First-principles data

Ga6PAs5 [Pm]
functional: r2SCAN meta-GGA
unit-cell parameter a: 6.899 Å
b lattice parameter: 3.983 Å
c: 9.746 Å

SnZnCrSe4 [Imma], Sb substituting for Sn, 1 in 4
functional: r2SCAN meta-GGA
unit-cell parameter a: 7.730 Å
b lattice parameter: 7.741 Å
c: 10.97 Å
average distance from the dopant site to its 6 nearest neighbors: 2.810 Å
atomic volume change ΔΩ/Ω0: 0.611 %

stannite Cu2HgSiTe4, Ru_Cu, 1 out of 8
functional: r2SCAN meta-GGA
unit-cell parameter a: 6.213 Å
c: 11.66 Å
average distance from the dopant site to its 4 nearest neighbors: 2.544 Å
atomic volume change ΔΩ/Ω0: 0.392 %

Sr2IrPt3Ge4 [C222], Ba substituting for Sr, 1 in 6
functional: r2SCAN meta-GGA
unit-cell parameter a: 6.095 Å
b lattice parameter: 6.098 Å
c: 10.48 Å
average distance from the dopant site to its 16 nearest neighbors: 3.374 Å
atomic volume change ΔΩ/Ω0: 1.136 %

Tl2CrFI3 [Immm]
functional: r2SCAN meta-GGA
unit-cell parameter a: 4.039 Å
b lattice parameter: 5.896 Å
c: 18.67 Å
D_calc: 6.428 g/cm³
mean nearest-neighbour distance: 2.836 Å
average I nearest-neighbor distance: 2.943 Å

triclinic Pb2AuI7 [P-1, triclinic]
functional: r2SCAN meta-GGA
unit-cell parameter a: 4.642 Å
b lattice parameter: 7.678 Å
c: 12.46 Å
D_calc: 6.075 g/cm³
mean nearest-neighbour distance: 2.927 Å
minimum nearest-neighbour distance: 2.655 Å

monoclinic MgCoZn12 [C2/m, monoclinic]
functional: r2SCAN meta-GGA
unit-cell parameter a: 10.69 Å
b lattice parameter: 7.155 Å
c: 5.355 Å
D_calc: 7.229 g/cm³
mean nearest-neighbour distance: 2.568 Å
conventional-cell β: 103.4 degrees

cubic TiCoNiGa [F-43m, cubic], Mo_Ti, 1 out of 8
functional: r2SCAN meta-GGA
unit-cell parameter a: 5.852 Å
average distance from the dopant site to its 8 nearest neighbors: 2.536 Å
atomic volume change ΔΩ/Ω0: 0.350 %

trigonal Mo3SnS4Se4 [P3m1, trigonal], As_S (site 2 of 4), 1 out of 12
functional: r²SCAN+rVV10
unit-cell parameter a: 3.352 Å
c: 25.17 Å
average distance from the dopant site to its 3 nearest neighbors: 2.558 Å
atomic volume change ΔΩ/Ω0: -0.199 %

cubic LiBC4N4 [P-43m, cubic], Ga_B, 1 out of 4
functional: r2SCAN meta-GGA
unit-cell parameter a: 5.593 Å
average distance from the dopant site to its 4 nearest neighbors: 1.947 Å
atomic volume change ΔΩ/Ω0: 5.769 %

rhombohedral RuCo5Ni [R3m, rhombohedral]
functional: r2SCAN meta-GGA
unit-cell parameter a: 2.532 Å
c: 42.96 Å
D_calc: 9.490 g/cm³
mean nearest-neighbour distance: 2.482 Å
minimum nearest-neighbour distance: 2.464 Å

CdI2-type SnSe2, Ge_Se, 1 out of 18
functional: r²SCAN+rVV10
unit-cell parameter a: 3.825 Å
c: 6.107 Å
average distance from the dopant site to its 3 nearest neighbors: 2.569 Å
atomic volume change ΔΩ/Ω0: -1.852 %

D03 Cu3Al, Si_Al, 1 out of 8
functional: r2SCAN meta-GGA
unit-cell parameter a: 5.774 Å
average distance from the dopant site to its 8 nearest neighbors: 2.442 Å
atomic volume change ΔΩ/Ω0: -0.401 %

wurtzite-stannite Cu2CdSiS4, Pd_Cd, 1 out of 4
functional: r2SCAN meta-GGA
unit-cell parameter a: 7.592 Å
b lattice parameter: 6.352 Å
c: 6.244 Å
average distance from the dopant site to its 4 nearest neighbors: 2.449 Å
atomic volume change ΔΩ/Ω0: -1.557 %

AlCl3, two-dimensional (2D) nanosheet
functional: r2SCAN meta-GGA
unit-cell parameter a: 5.962 Å
z_max − z_min of the atomic positions: 2.653 Å

tetragonal Rh4PdAl5 [P4/mmm, tetragonal]
functional: r2SCAN meta-GGA
unit-cell parameter a: 2.952 Å
c: 15.41 Å

monoclinic Sn2Si5C [Pm, monoclinic]
functional: r2SCAN meta-GGA
unit-cell parameter a: 6.614 Å
b lattice parameter: 3.855 Å
c: 6.830 Å

ScNiZn4 [Pmma], Mn substituting for Sc, 1 in 4
functional: r2SCAN meta-GGA
unit-cell parameter a: 7.422 Å
b lattice parameter: 3.726 Å
c: 6.432 Å
avg. dopant–NN distance: 2.487 Å
atomic volume change ΔΩ/Ω0: -1.156 %

tetragonal VGa3 [I4/mmm, tetragonal]
functional: r2SCAN meta-GGA
unit-cell parameter a: 3.698 Å
c: 8.411 Å
D_calc: 7.508 g/cm³
mean nearest-neighbour distance: 2.615 Å
minimum nearest-neighbour distance: 2.615 Å

cubic IrPtCuAl [F-43m, cubic]
functional: r2SCAN meta-GGA
unit-cell parameter a: 5.985 Å

monoclinic HfTa7C8 [P2/m, monoclinic]
functional: r2SCAN meta-GGA
unit-cell parameter a: 5.487 Å
b lattice parameter: 3.170 Å
c: 10.51 Å

K3OBr [P4/mbm]
functional: HSE06 hybrid DFT
unit-cell parameter a: 7.366 Å
c: 5.241 Å
D_calc: 2.490 g/cm³
mean nearest-neighbour distance: 2.799 Å
minimum nearest-neighbour distance: 2.616 Å

trigonal ZrWMo2S8 [P3m1, trigonal], In_Mo (site 2 of 2), 1 out of 8
functional: r²SCAN+rVV10
unit-cell parameter a: 3.302 Å
c: 24.69 Å
average distance from the dopant site to its 6 nearest neighbors: 2.561 Å
atomic volume change ΔΩ/Ω0: 1.863 %

CoCu3Al4 [P4/mmm]
functional: r2SCAN meta-GGA
unit-cell parameter a: 2.897 Å
c: 11.95 Å
D_calc: 5.920 g/cm³
mean nearest-neighbour distance: 2.516 Å
minimum nearest-neighbour distance: 2.457 Å